At the BEEF-vdW level, tetragonal BaTeSe2 (P4mm, #99) (-2% biaxial strain in the (001) plane) shows an average volume per atom of 32 Å³/atom.
At the DFT-r2SCAN level, orthorhombic CSi4 (Imm2, #44) shows a density ρ of 2.651 g/cm^3, a mean NN distance of 2.051 Å, a lattice parameter along the a axis of 3.501 Å, a unit cell dimension b of 17.64 Å, a lattice parameter c of 5.045 Å and a mean distance between the carbon site and the 4 closest atoms of 1.972 Å.
At the HISS level, CaCdAl8O14 (C2) (+0.75% uniaxial strain along [010]) shows a calculated minimum direct band gap of 6.147 eV.
According to DFT-r2SCAN, η-AuSn4 (Ccce) (+0.8% biaxial strain in the (010) plane) has a D(E) averaged from about 0.2 eV below to about 0.2 eV above EF of 0.411 states/eV per atom, an elastic strain energy of 1.021 meV/atom and a mean biaxial stress (tension positive) of 0.594 GPa.